First-principles data

tetragonal NbNi9Ga2 in P4/mmm ((001) plane strained biaxially by -1%) was studied in LAK (remark: doubtful: the average over energy may be far from the value at the Fermi level itself, and can even change the other way), where its density of states N(E) averaged over approximately EF ± 0.4 eV equals 0.513 states/eV per atom.
Within r2SCAN+rVV10, tetragonal Sc2MnS4Cl2 in I4/mmm (+1.5% shear, axes [110] and [001]) is found to have a density of states N(E) averaged over approximately EF ± 0.2 eV of 0.571 states/eV per atom and a largest on-site spin moment of 3.655 μ_B.